Calculated properties

PdSeI2 (space group P-1), (010) surface, 19.0 Å film
functional: GGA-PBEsol
nearest-neighbor distance averaged over all atoms: 2.543 Å
film thickness measured between the outermost atomic centers: 18.35 Å
minimum nearest-neighbour distance: 2.400 Å

(0 1 0)-oriented Bi$_3$SbSe$_6$ surface (space group P2$_1$/m), 6.1 Å thick
functional: GGA-PBEsol
nearest-neighbor distance averaged over all atoms: 2.673 Å
film thickness measured between the outermost atomic centers: 6.790 Å
minimum nearest-neighbour distance: 2.558 Å

(1 1 0)-oriented Hf$_4$VN$_4$ surface (space group I4/m), 14.6 Å thick
functional: r²SCAN
nearest-neighbor distance averaged over all atoms: 2.129 Å
film thickness measured between the outermost atomic centers: 13.63 Å
minimum nearest-neighbour distance: 2.060 Å

(10-10)-oriented CrIr$_2$ surface (space group P-62m), 18.5 Å thick
functional: GGA-PBEsol
nearest-neighbor distance averaged over all atoms: 2.522 Å
film thickness measured between the outermost atomic centers: 16.62 Å
minimum nearest-neighbour distance: 2.471 Å